Simulation summary

bare Ru(0001), bis(ethylcyclopentadienyl)ruthenium adsorbed on a full inhibitor layer of trimethylamine (bound by NMe3 → C3H8N* + ½ H2; 3.2 per nm²), less one molecule per cell,, 1.57 nm² cell, gas at 10 Pa by transition-state theory on rev-vdW-DF2//r2SCAN+rVV10 (remark: not checked against measurements; with estimated vibrations) → common logarithm of the fraction of sites occupied by the intact molecule at equilibrium at 250 °C, disregarding reactions -7.3
parallel bilayer of PtSe2 on ZrS2 with its upper layer shifted 5/12 of the cell's long diagonal from AbC CaB stacking, sites lettered from the bottom, anions in capitals, strained to a common lattice, AbC AbC is at 1/3 by r2SCAN+rVV10 (remark: not checked against measurements) → total energy referenced to the AbC AbC stacking order 12.57 meV per unit cell, van der Waals gap (distance between facing atomic planes) 3.084 Å, Δφ (electrostatic potential in vacuum, above minus below) 34.4 mV
gaseous BCl2(NEtMe)⁺, doublet, cation of: dichloro(ethylmethylamino)borane by ωB97X-D3(BJ) → Hirshfeld charge on B 0.23 e, Hirshfeld charge on each Cl atom 0.06 e, Hirshfeld group charge of the methylethylamido (NMeEt) ligand 0.66 e, Hirshfeld spin population on the B atom 0.04, per-atom Cl Hirshfeld spin population 0.03, Hirshfeld spin on the ethylmethylamide ligand 0.90
hydroxylated β-Ga2O3(010), with 5.8 terminal OH and 5.8 bridging OH per nm², band of the O-H stretch of hydrogen-bonded OH bonded to two Ga (the 2nd highest in wavenumber of 4 such; 2 modes per cell), 1.4 nm² cell by rev-vdW-DF2 → average bond length for the stretching mode 1.004 Å
NiAl [Pm3̄m], surface step running in the [011] direction on the (100) facet with aluminum termination, unreconstructed, one layer high, from the vicinal (5 -1 1) surface with terraces 10.1 Å wide, second lowest-energy edge termination in PBEsol at midway chemical potentials, whose least coordinated atom is Al with 6 neighbours, stoichiometric by LDA on rescaled PBEsol geometries (remark: such dipoles came out smaller than the few measured ones) → step-edge dipole p_step per unit cell along the step (positive if the work function drops) 0.059 D
GeO₂ in non-crystalline form, reaction Ge-O + H2 → Ge-H + H-O of one molecule with one Ge-O bond, single typical site: bond length 1.76 Å, Ge under attack with 4 O neighbors, departing O with 2 Ge neighbors and a bond angle of 126° by r2SCAN+rVV10 (remark: not checked against measurements; a learned potential made the glass) → energy of the molecular precursor state relative to the gas-phase molecule plus the empty glass -0.08 eV
aqueous cleavage of the B-O bond of B(OH)2-OPO(OH)2 (a cluster model of borophosphosilicate glass) by OH⁻, associative pathway, 3 additional explicit waters, etchant concentration 1 mol/L by ωB97M-V/C-PCM//B3LYP-D4 (remark: this method missed its lab check) → complexation free energy at 25 °C (reactant complex minus separated reactants) -91.0 kJ/mol, first transition-state free energy referenced to the reactants at infinite separation (boron–oxygen bond formation, 25 °C) -65.4 kJ/mol, relative Gibbs energy of intermediate 1 (adduct, 25 °C, separated reactants = 0) -71.8 kJ/mol, relative free energy at 25 °C of the adduct formed as the second intermediate, with the sum of the isolated reactants set to zero -83.9 kJ/mol, Gibbs energy ΔG of the B–O bond-breaking transition state TS3 at 25 °C referenced to infinitely separated reactants -65.8 kJ/mol, Gibbs free energy change from the separated reactants to the product complex at 25 °C -102.8 kJ/mol
gaseous MnMe(CO)3, name: tricarbonyl(methyl)manganese by r2SCAN-D4//ωB97X-D3(BJ) (remark: not checked against measurements; the double hybrid and the other functionals disagree; a ground state's spin is unsure) → vertical electron affinity 1.51 eV, adiabatic electron affinity Eea 1.96 eV
second intermediate in the aqueous cleavage of the Si-O bond of SiH(OSiH3)2-OSiH3 (a cluster model of hydrogen silsesquioxane) by water, 3 further explicit waters, in pure water, associative path; at this point: adduct by ωB97M-V/SMD//B3LYP-D4 → Si–O(leaving group) Wiberg bond index 0.49, IAO net charge q(Si) of the central atom 1.62 e, IAO charge q(O) of the leaving atom -0.98 e
amorphous Al₂O₃ with 7.2×10¹⁴ OH/cm², reaction O-H* + AlMe2(OiPr) → O-AlMe(OiPr)* + CH4 (AlMe2(OiPr) = isopropoxodimethylaluminium) at a full inhibitor layer of aniline (bound by aniline + OH* → C6H6N* + H2O; 4.5 per nm²), 10 Pa gas pressure, 1.11 nm² cell by transition-state theory on optB88-vdW//r2SCAN+rVV10 (remark: not checked against measurements; one patch of a glass that a learned potential made; the slab has a lower form; with estimated vibrations) → Arrhenius activation energy referenced to the adsorbed state at 250 °C 1.33 eV, decadic logarithm of the rate coefficient in s⁻¹ for reaction out of the adsorbed state at 250 °C -4.5, log10 of the reaction probability at 250 °C -16.4
perovskite-type SrHfO₃ in which scandium replaces 1 of the hafnium atoms and fluorine replaces 1 of the oxygen atoms in 8 formula units, zero-stress geometry in P1, lowest-energy atomic arrangement found, axes chosen so that apc ≤ bpc ≤ cpc by GGA-PBEsol (remark: the same calculation in r2SCAN+rVV10 missed its lab check) → soft-mode frequency along the a axis 135 cm^-1, soft phonon frequency for polarization along b 127 cm^-1, frequency of the soft mode polarized along c 194 cm^-1, fractional soft-mode contribution to ε_ion along a 0.11, soft-mode share of the b-axis lattice permittivity 0.11, soft-mode fraction of the ionic dielectric constant along c 0.11
clean monoclinic HfO₂(1̄11) surface, N atom (bonded to 2 C and Hf, and to Hf of the surface; one of 2 alike) of intact adsorbed Hf(NEtMe)4, adsorbate coverage of 0.76 per nm² by r2SCAN on r2SCAN+rVV10 geometries → ground-state partial charge on N from Bader analysis -1.31 e, Bader atomic charge q(N) in the core-hole final state, hole charge counted -1.21 e, screening electrons gained by the adsorbate with the core hole (Bader count, which overstates charge transfer) 0.21, difference between the highest and lowest initial-state N 1s shifts of like atoms 0.33 eV
tetragonal rutile SnO₂, O vacancy adjacent to the Sn vacancy, charge -1, spin 1/2, about C1 symmetry, nucleus: Sn with 6 O at 1.93 to 2.13 Å, 2.09 Å from the atom with the most spin by HSE (remark: the isotropic part lacks core polarization) → isotropic ¹¹⁹Sn hyperfine coupling constant A_iso 159 MHz, axial hyperfine parameter b(¹¹⁹Sn) in A∥ = a + 2b 6.23 MHz
In-Zn-O in the amorphous phase (In:Zn at. ratio 1:2), Zn atom (neighbours O at 2.04, 2.07, 2.23, 2.29 and 2.39 Å; H at 1.71 Å; nearest metal Zn at 2.74 Å; 1.71 Å from the defect) at an O vacancy holding two H (charge 0; as two H on metals; the missing O was bonded to 2 In and 2 Zn; nearest metals Zn at 1.9 Å, In at 2.1 Å, In at 2.2 Å, Zn at 3.0 Å and Zn at 3.3 Å) by LAK ΔSCF on r2SCAN geometries (remark: not checked against measurements; a learned potential made the glass) → Zn 2p core-level shift (CLS) from the mean Zn binding energy in the pristine film -0.24 eV
cyclo-CH₂CH₂CH₂CH₂CH₂/CoAl(110) (Al/Co termination) by rev-vdW-DF2 (remark: this method missed its lab check) → binding energy to the surface (negative if bound) -0.53 eV, formation energy relative to CH₄(g) and H₂(g) 2.93 eV
hydroxylated (101) face of α-cristobalite SiO₂ with 4.9 OH nm⁻² present as single silanols, band of the antisymmetric Si-O stretch of O bonded to C and Si (mixed with the skeletal bend at Si bonded to C and three O; one mode per cell) at the reacting site after the step O-H* + Si(nPr)(OMe)3 → O-Si(nPr)(OMe)2* + MeOH, simulation cell of 1.6 nm² by rev-vdW-DF2 (remark: such values missed their lab check in r2SCAN+rVV10; the product may have lower forms) → harmonic vibrational wavenumber ν̃ 772 cm^-1